Computed values

Within r2SCAN molecular dynamics, the nitrogen recoil atom in Ga1 N1 (P6<sub>3</sub>mc) (wurtzite structure, bonded to 4 Ga, 192-atom cell at 0 K, kicked about 3° off [000-1], 3° from pointing at a bonded neighbour, on a line that passes 0.1 Å from the Ga atom 1.9 Å ahead) (remark: not checked against measurements) is found to have a total formation energy of the relaxed defects left by a recoil of 74 eV of 8.16 eV. The Hf-Si pair (Hf<sub>Al</sub>–Si<sub>Al</sub>) in wurtzite AlN (charge -1, spin 1/2, about Cs symmetry, nucleus: N with 1 Si at 1.85 Å, 3 Al at 1.86 to 1.93 Å and 1 Hf at 2.93 Å, 2.93 Å from the atom with the most spin) was studied in r2SCAN on HSE06 geometries, where its ¹⁴N nuclear quadrupole coupling constant equals 0.73 MHz and its Voronoi spin population of the atom equals 0.047 electrons.